{"compound": "rutile (titanium dioxide)", "system": "Cu atom occupying a Ti lattice site (Cu_Ti), μ_tot(q = +1) = 4 μB, μ_tot(q = 0) = 3 μB", "method": "HISS", "remark": "the same atoms are lower as another defect; depends on the cell's size; the host also self-traps holes; such values missed their lab check", "vertical absorption energy for exciting a valence band electron to the defect at charge +1 [eV]": 2.17}
{"compound": "4H-SiC", "space_group": "P63mc", "system": "As on Si's site next to Cl on C's site, on the hexagonal site of C and the hexagonal site of Si, net spin 0 μB at charge +2 and 1 μB at charge +1, in a metastable form at charge +2", "method": "r²SCAN", "remark": "depends on the cell's size; such values missed their lab check", "full width at half maximum of the emission band at 0 K for hole capture at charge +1 [eV]": 0.47}
{"compound": "IGZO (InGaZnO4)", "space_group": "No. 10", "system": "complex formed by a Mg atom occupying a Zn lattice site and a W atom occupying an In lattice site (Mg_Zn–W_In), Ga and Zn ordered in rows, charge +1, spin 1, on the In site with 6 O at a mean 2.19 Å, about C1 symmetry, nucleus: W with 6 O at 2.02 to 2.12 Å, part of the defect and with the most spin", "method": "HSE06", "remark": "transition-metal guests' couplings missed their lab check; sensitive to the k-mesh; rough, as it's sensitive to the k-mesh; the orbital term is left out, and may be large; the isotropic part lacks core polarization; in a test radical the isotropic part was over 25% off the all-electron value", "axial hyperfine parameter b for ¹⁸³W (with A∥ = a + 2b) [MHz]": 16.7}
{"compound": "H_i in a-In-Ga-Zn-O (In:Ga:Zn = 3:1:2)", "system": "168-atom cell, configuration 3", "method": "HSE06 (relaxed in HSE06)", "remark": "a learned potential made the glass; the activation energy is too high, to judge by measurements; corrected for the glass's own relaxation", "percolation barrier for migration, referenced to the deepest site, charge +1 [eV]": 1.34}
{"compound": "amorphous Si28B24N54C8H10 cell representing SiBCN with 8 at.% H", "system": "reaction B-N + CH3OH → B-OCH3 + H-N of one molecule with one B-N bond, at one representative 1.44 Å bond, attacked B coordinated to 2 N and 1 C, leaving N coordinated to 2 B and 1 Si at 117° and 121° to that bond", "method": "r²SCAN+rVV10", "remark": "not checked against measurements; the glass is a bond-switching model; other bonds change too; this glass's gap and easiest reactions may be those of defects; counted from a lower form of the glass", "E(pre-reaction complex) − E(empty glass) − E(free molecule) [eV]": -0.67}
{"compound": "Ti-doped ZnO (P63mc, 1.39% of Zn sites substituted, 5.9×10²⁰ cm⁻³)", "system": "periodic dopants in the neutral charge state, lattice vectors of the r2SCAN-relaxed undoped host, spin-orbit effects omitted", "method": "TASK on r²SCAN geometries", "remark": "the same calculation in HSE06 missed its lab check", "computed ΔE_g on doping (host-like band edges) [eV]": -0.036}
{"compound": "rutile GeO2", "space_group": "P42/mnm", "system": "Sb migration by the interstitial mechanism, path: the lowest for long-range travel, charge +3", "method": "HSE06", "remark": "a rival form or path lies close; not checked against measurements", "migration volume (positive if pressure raises the barrier) [Å^3]": 1.4, "strain derivative of the migration barrier for biaxial strain in the (001) plane (tensile positive) [meV/%]": -218, "minimum strain derivative of the migration barrier over orientations, uniaxial stress along [100] (tensile strain positive) [meV/%]": -129, "upper limit over orientations of the slope of hopping barrier versus tensile strain, uniaxial loading along [100] [meV/%]": 10}
{"compound": "Mg/Ru(0001) (single adatom, B step, triangular microfacet)", "method": "transition-state theory on RPBE with PBEsol's prefactor", "remark": "the same calculation in r2SCAN+rVV10 missed its lab check on barriers", "hop-over (roll-over) step-descent rate per path at 25 °C [s⁻¹]": 1100, "hop-over (roll-over) step-descent rate per path at 100 °C [s⁻¹]": 82000, "hop-over (roll-over) step-descent rate per path at 250 °C [s⁻¹]": 1.2e+07, "hop-over (roll-over) step-descent rate per path at 400 °C [s⁻¹]": 1.8e+08}
{"compound": "wurtzite zinc oxide", "space_group": "No. 186", "system": "complex formed by a Cu atom occupying a Zn lattice site and a Li interstitial defect (Cu_Zn–Li_i), charge +1, spin 1/2, about C1 symmetry, nucleus: Li with 3 O at 1.87 to 1.97 Å, 1 Cu at 2.41 Å and 5 Zn at 2.41 to 2.54 Å, part of the defect, 2.41 Å from the atom with the most spin", "method": "DD-PBE0 on HSE06 geometries", "contact hyperfine coupling to the lithium-7 nucleus [MHz]": -1.02, "anisotropic ⁷Li hyperfine constant b (A∥ = a + 2b) [MHz]": 1.63, "⁷Li quadrupole coupling constant (QCC) [MHz]": -0.16, "∫(ρ↑ − ρ↓) dV over the atom's Voronoi cell [electrons]": -0.003}
{"compound": "H2* dissociation to 2 H* on NiAl(110) (Al/Ni termination, 7.5 I/nm² precoverage)", "system": "0.94 nm² surface supercell", "method": "optB88-vdW//rev-vdW-DF2", "remark": "the same calculation in rev-vdW-DF2 missed its lab check on clean surfaces' barriers; getting through the layer probably has a higher barrier", "E_a from the adsorbed reactant [eV]": 0.66, "reverse activation energy relative to the separately adsorbed products [eV]": 0.51, "transition-state energy relative to the gas-phase reactant [eV]": 0.59, "ΔE_TS relative to the clean surface (gas-phase reference for both) [eV]": 0.31}
{"compound": "t-phase Hf0.75Zr0.25O2 (P42/nmc) with 6.25% Sc (cation-site basis) and 1.56% compensating O vacancies (O-site basis)", "system": "σ = 0, single SQS configuration, Hf23Zr7Sc2O63", "method": "r²SCAN+rVV10", "average bond length of Sc [angstrom]": 2.147, "average bond length of Hf [angstrom]": 2.140}
{"compound": "a-In–Ga–Zn–O with cation ratio In:Ga:Zn = 1:3:6", "system": "Zn atom (bonded to 3 O; to 4 O without the defect; 2.76 Å from the defect) at an O vacancy (charge +2; the missing O was bonded to 4 Zn; nearest metals Zn at 2.1 Å, Zn at 2.6 Å, Zn at 2.8 Å, Zn at 2.9 Å and Ga at 3.5 Å)", "method": "HSE06 on r²SCAN geometries", "remark": "such values missed their lab check; a learned potential made the glass", "zinc-67 quadrupolar coupling C_Q [MHz]": 54.2}
{"compound": "Al(CH3) adsorbed on Al-terminated γ-TiAl(110) precovered with 15.3 Al per nm²", "system": "1.37 nm² cell", "method": "RPBE//rev-vdW-DF2", "remark": "the same calculation in rev-vdW-DF2 missed its lab check on clean surfaces", "ΔE_f (vs. Al(s), CH4(g), H2(g)) [eV]": 0.05, "change in E_ads with respect to the pristine surface (positive = less strongly bound) [eV]": 0.09}
{"compound": "β-gallium oxide", "system": "complex formed by a Ca atom occupying a Ga lattice site and a Li atom occupying a Ga lattice site (Ca_Ga–Li_Ga), charge -1, on the Ga site with 4 O at 1.84 to 1.87 Å and the Ga site with 6 O at 1.94 to 2.07 Å, atom: Li with 4 O at 1.79 to 1.92 Å, part of the defect", "method": "HSE06 ΔSCF on r²SCAN geometries", "remark": "such values missed their lab check, which had only other elements", "Li 1s binding energy minus that of lithium substituting for gallium in charge state -2 [eV]": 0.42}
{"compound": "beta-silicon nitride", "system": "complex formed by a N monovacancy and a H interstitial defect (V_N–H_i), N sublattice position coordinated by 3 Si atoms, mean separation 1.74 Å, total spin magnetization 1 μB (charge state -1), 0 μB (charge state -2), metastable state of the -2 defect", "method": "HISS", "remark": "one charge is never the lowest (negative U); such values missed their lab check", "vertical emission energy for radiative capture of an electron by the defect in charge state -1 [eV]": 0.79, "vertical photoionisation energy for electron release from charge state -2 [eV]": 3.17, "vertical emission energy for radiative capture of a hole by the defect in charge state -2 [eV]": 3.45, "vertical absorption energy for exciting a valence band electron to the defect at charge -1 [eV]": 5.83}
{"compound": "fluorinated (111) surface of cubic bixbyite In2O3, 3.4 F atoms/nm²", "system": "reaction In(CH3COO)2* + F* + CH3COOH(g) → In(CH3COO)3* + HF(g) at a top In atom (originally bonded to 3 O and 3 F), surface unit cell of 1.78 nm²", "method": "rev-vdW-DF2//r²SCAN+rVV10", "remark": "not checked against measurements; a state may be metastable", "reaction energy for uptake of the ligand [eV]": -0.02}
{"compound": "shorted FeCAP made of (001)-oriented Pca21 ZrO2 and Ru(0001) electrodes", "system": "8 cation planes thick, hcp Ru strained to fit the film, abrupt single-domain model, polarization counted from cubic fluorite, polarized from bottom to top, with one O moved from the film's outermost layer into the electrode at the top interface, one per 80 Å², neutral cell, planes counted from the interface that the polarization points away from", "method": "r²SCAN+rVV10", "remark": "not checked against measurements; the electrode is strained by up to 5.5%", "out-of-plane polar shift between the cation and anion sublattices at cation layer 2 [angstrom]": 0.29, "out-of-plane polar shift between the cation and anion sublattices at cation layer 3 [angstrom]": 0.30, "out-of-plane polar shift between the cation and anion sublattices at cation layer 4 [angstrom]": 0.30, "out-of-plane polar shift between the cation and anion sublattices at cation layer 5 [angstrom]": 0.31, "out-of-plane polar shift between the cation and anion sublattices at cation layer 6 [angstrom]": 0.31, "out-of-plane polar shift between the cation and anion sublattices at cation layer 7 [angstrom]": 0.33}
{"compound": "zinc-blende boron nitride", "system": "N-on-B antisite (N_B), μ_tot(q = +1) = 1 μB, μ_tot(q = 0) = 0 μB", "method": "DD-r²SCAN", "remark": "such barriers missed their lab check, and real ones can be far lower", "Marcus barrier for electron capture in charge state +1 [eV]": 1.44, "classical activation energy for hole capture at charge 0, from the CC diagram [eV]": 1.39, "Marcus barrier height for hole trapping at the defect with charge 0 [eV]": 1.24}
{"compound": "the product complex of the gas-phase protolysis Ir(MeCp)(chd) + HBr → Ir(chd)Br + MeCpH", "system": "singlet; MeCpH: 1-methylcyclopentadiene, chd: 1,3-cyclohexadiene", "method": "ωB97M-V//ωB97X-D3(BJ)", "remark": "not checked against measurements", "ΔH(298 K) relative to separated reactants [kJ mol⁻¹]": -42.1}
{"compound": "N-for-O substitution in amorphous In-Ga oxide with 1 In to every 5 Ga", "system": "on a threefold-coordinated O site with Ga neighbors at 1.84, 1.85 and 2.14 Å in the pristine host", "method": "HSE06 (relaxed in HSE06)", "remark": "a learned potential made the glass; not checked against measurements, and a related check on crystals missed; one site in one model", "effective correlation energy U_eff [eV]": 0.38}
{"compound": "reaction Al(N(CH3)2)2(dmap)* → Al(N(CH3)2)(dmap)* + N(CH3)2* on Al-terminated Ni2Al3(10-11)", "system": "dmap: 1-dimethylamino-2-propoxide", "method": "optB88-vdW//rev-vdW-DF2", "remark": "this method puts whole depositions too far uphill", "ΔE of reaction with adsorbates at infinite separation [eV]": -0.42}
{"compound": "hexagonal gallium nitride", "system": "Mo interstitial defect (Mo_i), q = +2, S = 1, approx. Cs point group", "method": "PBEsol on HSE06 geometries", "total net spin on gallium atoms [electrons]": 0.17, "total net spin on molybdenum atoms [electrons]": 1.33, "total net spin on nitrogen atoms [electrons]": 0.50}
{"compound": "Nb", "space_group": "Im-3m", "system": "Hf on Nb's site at the 1/2⟨111⟩ edge dislocation, Burgers vector 1/2⟨111⟩, line along ⟨112⟩, glide plane (110), one defect per 8.0 Å of line", "method": "PBEsol", "d_NN(Hf) at the dislocation core [angstrom]": 2.86, "Löwdin charge on Hf at the dislocation core [e]": 0.04, "separation between the most favourable binding site and the centre of the dislocation core [angstrom]": 1.8, "excess Voronoi volume of the lowest-energy site, evaluated in the undecorated dislocation core [%]": 12.2}
{"compound": "HfF4(100) plus one HfF4 unit", "system": "ligand transfer F* + Hhfac → hfac* + HF, which hands hfac to the added Hf atom (originally bonded to 6 F), surface unit cell of 1.52 nm²", "method": "RPBE//r²SCAN+rVV10", "remark": "not checked against measurements; the product has a lower form", "ΔE (most strongly bound state found → separated products) [eV]": 0.39}
{"compound": "reaction chd* → cyclo[CH2CHCHCHCHCH]* + H* on Rh(111) precovered with 1.9 (Cp) per nm²", "system": "1.57 nm² cell, chd: 1,3-cyclohexadiene", "method": "r²SCAN+rVV10//rev-vdW-DF2", "remark": "the same calculation in rev-vdW-DF2 missed its lab check on clean surfaces' barriers; any barrier to entering the layer is left out; the slab's lower magnetic state isn't used", "transition-state energy relative to the gas-phase reactant [eV]": -2.23}
{"compound": "nitrogen vacancy with an added fluorine atom near the interface of Al2O3 deposited on GaN(0001)", "system": "0.9 Å from the Al2O3/N-face GaN(000-1) interface (interface 2), on the GaN side", "method": "r²SCAN", "remark": "one site in one model; a lower state of another sort isn't counted; not checked against measurements", "E_b (>0 bound) vs. interstitial F at 5.1 Å in GaN, E_F = E_VBM(GaN) [eV]": 6.29}
{"compound": "interstitially incorporated Ti in amorphous HfAl2O5", "system": "net charge +4, Fermi energy at midgap, cell average over ground-state sites", "method": "DD-PBE0 on r²SCAN geometries", "remark": "not checked against measurements; a learned potential made the glass; the glass settled further in some cells", "solution energy relative to a free titanium atom [eV]": -8.34}
{"compound": "α-cristobalite SiO2(101) with 4.9 single silanols per nm²", "system": "band of the antisymmetric N-C stretch of CH3 bonded to N (the higher in wavenumber of 2 such; 2 modes per cell) at the reacting site after the step O-H* + HfCp(NMe2)3 → O-Hf(NMe2)3* + CpH, 1.6 nm² cell", "method": "PBEsol", "remark": "not checked against measurements; the product may have lower forms", "out-of-plane IR intensity per cell [km/mol]": 19}
{"compound": "Al4Sb3As", "space_group": "P-43m", "system": "Mn on Al's site, an ordered alloy", "method": "DD-RSH-CAM", "remark": "this method missed its lab check", "highest thermodynamically stable charge state [e]": 0.00, "lower limit of the stable charge states [e]": -1}
{"compound": "monoclinic ZrO2", "space_group": "P21/c", "system": "Nb on Zr's site next to Sr on Zr's site, charge -1, atom: Nb with 7 O at 1.84 to 2.26 Å, part of the defect", "method": "HSE06 ΔSCF on r²SCAN geometries", "remark": "such values missed their lab check, which had only other elements", "Nb 3d binding energy minus that of niobium substituting for zirconium in charge state +1 [eV]": -0.55}
{"compound": "gaseous Mo(O2CH)", "system": "name: (formato)molybdenum", "method": "G0W0@ωB97X-D3(BJ)//ωB97X-D3(BJ)", "remark": "not checked against measurements", "E_B of occupied level 1 (numbered from the HOMO, degenerate levels grouped) [eV]": 7.6, "E_B of occupied level 2 (numbered from the HOMO, degenerate levels grouped) [eV]": 8.7, "E_B of occupied level 3 (numbered from the HOMO, degenerate levels grouped) [eV]": 8.9, "E_B of occupied level 4 (numbered from the HOMO, degenerate levels grouped) [eV]": 10.6, "E_B of occupied level 5 (numbered from the HOMO, degenerate levels grouped) [eV]": 11.0, "E_B of occupied level 6 (numbered from the HOMO, degenerate levels grouped) [eV]": 11.4}
{"compound": "interstitial H in amorphous In-Ga oxide (In:Ga = 1:2)", "system": "Fermi level at the conduction band minimum, against ½H2", "method": "HSE06", "remark": "a learned potential made the glass; the activation energy is too high, to judge by measurements", "σ(E_f,min + E_m,LR) over samples, q = +1 [eV]": 0.08}